| crystal | method | result |
|---|---|---|
| ZrNi₃(101̄0) (P6₃/mmc)/SiS₂(110) (Ibam) junction | r²SCAN+rVV10 | shortest distance across the interface 2.07 Å; interface dipole potential -0.35 eV |
| Pd₂Si(0001) (P6̄2m)/MoS₂(0001) (R3m) junction | r²SCAN+rVV10 | shortest distance across the interface 2.37 Å; interface dipole potential -0.12 eV |
| P42/mnm RuO2(110) on Pca21 PtGeSe(010) | r²SCAN+rVV10 | shortest distance across the interface 2.32 Å; interface dipole potential 0.21 eV |
| RuAl(110) (Pm3̄m)/Y₃GaO₆(110) (Cmc2₁) junction | r²SCAN+rVV10 | shortest distance across the interface 1.89 Å; interface dipole potential 1.81 eV |
| RuAl(110) (Pm3̄m)/SrSb₂O₆(101̄1) (P3̄1m) junction | r²SCAN+rVV10 | shortest distance across the interface 1.77 Å; interface dipole potential 0.47 eV |
| Hf₂Ge(112) (I4/mcm)/TiS₃(101̄) (P2₁/m) junction | r²SCAN+rVV10 | shortest distance across the interface 2.32 Å; interface dipole potential -1.58 eV |
| P63/mmc WB2(0001) on Pmc21 InGaN2(100) [wurtzite (11-20)] | r²SCAN+rVV10 | shortest distance across the interface 1.99 Å; interface dipole potential 1.14 eV |
| TiAl₃(001) (I4/mmm)/GeO₂(100) (P4₂/mnm) junction | r²SCAN+rVV10 | shortest distance across the interface 1.77 Å; interface dipole potential -1.37 eV |
| Ni₂Si(001) (Pnma)/FeGa₃(101) (P4₂/mnm) junction | r²SCAN+rVV10 | shortest distance across the interface 2.26 Å; interface dipole potential -0.03 eV |
| TaVO₅(100) (Pnma)/Si₂N₂O(100) (Cmc2₁) junction | r²SCAN+rVV10 | shortest distance across the interface 1.61 Å |
| Pm-3n Nb3Sn(110) on Ia-3 Dy2O3(110) | r²SCAN+rVV10 | shortest distance across the interface 1.97 Å; interface dipole potential 1.82 eV |
| NdSb(100) (Fm3̄m)/BaHI(001) (P4/nmm) junction | r²SCAN+rVV10 | shortest distance across the interface 3.22 Å; interface dipole potential -0.10 eV |
| V₃Sb(111) (Pm3̄n)/RbTmS₂(0001) (R3̄m) junction | r²SCAN+rVV10 | shortest distance across the interface 3.80 Å; interface dipole potential 2.26 eV |
| Bi₂Ir₂O₇(111) (Fd3̄m)/Si₃N₄(0001) (P6₃/m) junction | r²SCAN+rVV10 | shortest distance across the interface 1.66 Å; interface dipole potential -0.44 eV |
| Pbcn W2C(010) on Pnma GdGaO3(110) | r²SCAN+rVV10 | shortest distance across the interface 1.97 Å; interface dipole potential 0.91 eV |
| WSi₂(101) (I4/mmm)/MnO₂(110) (P4₂/mnm) junction | r²SCAN+rVV10 | shortest distance across the interface 1.64 Å; interface dipole potential -1.91 eV |
| P-31m Ta2N(10-10) on Immm Na2PtO2(011) | r²SCAN+rVV10 | shortest distance across the interface 2.05 Å; interface dipole potential 3.51 eV |
| TiSi(210) (Pnma)/BeSiN₂(010) (Pna2₁) junction | r²SCAN+rVV10 | shortest distance across the interface 2.02 Å; interface dipole potential -0.08 eV |
| PrH₂(111) (Fm3̄m)/GaSe(0001) (P6̄m2) junction | r²SCAN+rVV10 | shortest distance across the interface 3.00 Å; interface dipole potential -0.66 eV |
| MnSe(100) (Fm3̄m)/LaAlO₃(011̄2) (R3̄c) junction | r²SCAN+rVV10 | shortest distance across the interface 1.97 Å |
| P-3m1 PtSe2(0001) on F-43m SiGe(110) | r²SCAN+rVV10 | shortest distance across the interface 2.40 Å; interface dipole potential 0.15 eV |
| Ta₂N(101̄0) (P3̄1m)/K₃OI(110) (Pm3̄m) junction | r²SCAN+rVV10 | shortest distance across the interface 1.83 Å; interface dipole potential 4.54 eV |
| PtSe₂(0001) (P3̄m1)/SnO₂(100) (P4₂/mnm) junction | r²SCAN+rVV10 | shortest distance across the interface 2.91 Å; interface dipole potential -1.22 eV |
| Ni(110) (Fm3̄m)/MoTe₂(0001) (P6₃/mmc) junction | r²SCAN+rVV10 | shortest distance across the interface 2.38 Å; interface dipole potential -0.03 eV |